Relaxed structures from a DFT study of a free-standing 0.84 nm thick (11-20) film of Pd2Al3 (P-3m1); 4 atomic layers

They can include metastable forms, forms that only their symmetry keeps from distorting, and reference structures, such as a clean host or a free molecule. Many lattices were held, and may come from another functional.

A film (12 Al and 8 Pd atoms), relaxed in PBEsol:
20
Lattice="5.1589 0 0 0 7.3065 0 0 0 21.3" pbc="T T F"
Al 0 3.653 7.486
Al 1.82 1.144 7.561
Pd 4.375 1.237 7.573
Pd 0.784 6.07 7.573
Al 3.339 6.163 7.561
Al 0 0 9.587
Al 3.329 2.433 9.57
Pd 0.82 2.459 9.647
Pd 4.339 4.848 9.647
Al 1.83 4.874 9.57
Al 1.83 1.22 11.73
Pd 4.339 1.195 11.653
Al 0 3.653 11.713
Pd 0.82 6.112 11.653
Al 3.329 6.086 11.73
Pd 0.784 2.417 13.727
Al 3.339 2.51 13.739
Al 1.82 4.797 13.739
Pd 4.375 4.89 13.727
Al 0 0 13.814

A film (12 Al and 8 Pd atoms), relaxed in r2SCAN:
20
Lattice="5.1589 0 0 0 7.3065 0 0 0 21.3" pbc="T T F"
Al 0 3.653 7.474
Al 1.818 1.147 7.551
Pd 4.369 1.241 7.557
Pd 0.79 6.066 7.557
Al 3.341 6.159 7.551
Al 0 0 9.575
Al 3.333 2.432 9.561
Pd 0.828 2.459 9.648
Pd 4.331 4.848 9.648
Al 1.825 4.874 9.561
Al 1.825 1.221 11.739
Pd 4.331 1.195 11.652
Al 0 3.653 11.725
Pd 0.828 6.112 11.652
Al 3.333 6.086 11.739
Pd 0.79 2.412 13.743
Al 3.341 2.506 13.749
Al 1.818 4.801 13.749
Pd 4.369 4.894 13.743
Al 0 0 13.826
